Computed values

Compound, Space group, System, Functional, Remark, Result
ordered W0.5Mo0.5Si1.25Ge0.75, I4mm, -, r²SCAN+rVV10, -, electronic density of states near the Fermi level (within about 0.4 eV) 0.129 states/eV per atom
MoNb3S8, R3m, +1.5% (0001) biaxial strain, r²SCAN+D3(BJ), -, electronic density of states near the Fermi level (within about 0.4 eV) 0.623 states/eV per atom; E_strain 6.842 meV per atom; mean in-plane stress σ∥ (positive = tensile) 3.711 GPa
Mg3Y6Al2In, Immm, -, HSEsol, -, electronic density of states near the Fermi level (within about 0.4 eV) 0.456 states/eV per atom; mixing enthalpy with respect to Fm-3m MgY2Al and Fm-3m MgY2In -2.025 meV per atom
NiCoRhTi, Pmmm, -, r²SCAN+rVV10, -, electronic density of states near the Fermi level (within about 0.4 eV) 0.591 states/eV per atom; degree of spin polarisation around EF -50.99 %; largest on-site spin moment 1.665 μB; mixing enthalpy with respect to P4/mmm TiRhCo2 and P4/mmm TiRhNi2 -54.98 meV per atom
Pt3TeSe5, R3, -, HSE06+D3(BJ), -, electronic density of states near the Fermi level (within about 0.4 eV) 0.205 states/eV per atom; mixing enthalpy with respect to P-3m1 PtSe2 and P-3m1 PtTe2 11.04 meV per atom
CdAlIr4Sr4Si2, I4mm, -, r2SCAN, -, electronic density of states near the Fermi level (within about 0.4 eV) 0.386 states/eV per atom
V2MnRu2Ir, I4/mmm, -, PBEsol, not the ground state, electronic density of states near the Fermi level (within about 0.4 eV) 1.086 states/eV per atom; degree of spin polarisation around EF 13.77 %; max. Γ phonon freq. (computed cell) 264.2 cm^-1; largest on-site spin moment 3.553 μB
Ni3FeMn4, Fmm2, -, PBEsol+SOC, -, electronic density of states near the Fermi level (within about 0.4 eV) 1.390 states/eV per atom; largest on-site spin moment 0.054 μB; maximum magnitude of the site-projected orbital moment 0.002 μB
ordered InAs0.75P0.25, Pm-3m, -, LDA, -, electronic density of states near the Fermi level (within about 0.4 eV) 0.488 states/eV per atom; mixing enthalpy with respect to Fm-3m InP and Fm-3m InAs 8.972 meV per atom
ordered Ba0.5Sr0.5NbO3, Fm-3m, -, WC, -, electronic density of states near the Fermi level (within about 0.4 eV) 0.248 states/eV per atom
Cr3V5, R32, -, PBEsol, -, electronic density of states near the Fermi level (within about 0.4 eV) 1.196 states/eV per atom; Voigt–Reuss–Hill shear modulus 47.62 GPa; Young's modulus E in the Hill approximation 133.3 GPa; max. Γ phonon freq. (computed cell) 317.9 cm^-1; ΔH_mix from the Pm-3n end members Cr and V -3.612 meV per atom; Poisson's ratio νH in the Hill approximation 0.400
ordered Sr0.5Ca0.5YAu2Zn2, C2/m, -, SG4, -, electronic density of states near the Fermi level (within about 0.4 eV) 0.624 states/eV per atom
hcp Ag, P63/mmc, -, WC, -, electronic density of states near the Fermi level (within about 0.4 eV) 0.288 states/eV per atom
ZnLaSi, P-6m2, -, HSE06, -, electronic density of states near the Fermi level (within about 0.4 eV) 0.515 states/eV per atom
ordered CaCuAs0.5Sb0.5, Amm2, -, r²SCAN+SOC, -, electronic density of states near the Fermi level (within about 0.4 eV) 0.228 states/eV per atom
ordered Zr0.5Ti0.5TaSi, I4mm, -, r²SCAN+SOC, -, electronic density of states near the Fermi level (within about 0.4 eV) 0.519 states/eV per atom